DFT results

[WC] Ni2CuGa (P4/mmm), +4.5% shear strain between [110] and [001] (remark: doubtful): mean Fermi velocity = 3.823 10⁵ m/s
[TM] AgPd (I4₁/amd) (remark: doubtful): mean Fermi velocity = 4.895 10⁵ m/s
[BEEF-vdW] ordered ScTe₀.₅S₀.₅ (R3m), +1% biaxial strain in the (11-20) plane: mean Fermi velocity = 2.602 10⁵ m/s, energy relative to the unstrained cell = 2.000 meV/atom, mean in-plane stress, positive in tension = 1.549 GPa
[rev-vdW-DF2] Pd₃Ag (Pm3̄m) (remark: doubtful): mean Fermi velocity = 3.076 10⁵ m/s